| compound | symmetry | case | method | result |
|---|---|---|---|---|
| Mg2WRh3 | P4/mmm | - | r2SCAN meta-GGA | D(E) averaged from about 0.2 eV below to about 0.2 eV above EF 0.589 states/eV per atom; isotropically averaged Drude plasma energy 5.887 eV; in-plane Drude plasma frequency 6.039 eV; c-axis Drude plasma frequency 5.569 eV; ρ × λ (directional average) 8.407 10⁻¹⁶ Ω m²; product of resistivity and electron mean free path in the ab plane 7.991 10⁻¹⁶ Ω m² |
| CuAg2Al | I4/mmm | on the lattice of CuAg2In | r2SCAN meta-GGA | D(E) averaged from about 0.2 eV below to about 0.2 eV above EF 0.314 states/eV per atom; mean carrier speed at the Fermi energy 11.20 10⁵ m/s |
| PtIr2CuAl4 | P4mm | - | r2SCAN+D3(BJ) | D(E) averaged from about 0.2 eV below to about 0.2 eV above EF 0.258 states/eV per atom |
| Ag2ZnPbTe4 | I-42m | at 2 GPa | r2SCAN meta-GGA | D(E) averaged from about 0.2 eV below to about 0.2 eV above EF 0.267 states/eV per atom |